| compound | case | functional | remark | Bader charge on the reacting Si atom in the transition state [e] | Bader charge on the reacting Cl atom in the transition state [e] |
|---|---|---|---|---|---|
| OH-terminated α-cristobalite SiO₂(101) with 4.9 OH nm⁻² as single silanols | reaction O-Si(SiCl3)Cl2* + glycol → O-Si(SiCl3)Cl(OCH2CH2OH)* + HCl (co-reactant's ligand exchange; following O-H* + Si2Cl6 → O-Si(SiCl3)Cl2* + HCl; the grafted Si is bonded to one O of the surface; SiCl3 = trichlorosilyl), periodic cell with a 1.63 nm² cross section | r2SCAN+rVV10 | charges from the smooth valence density | 2.43 | -0.73 |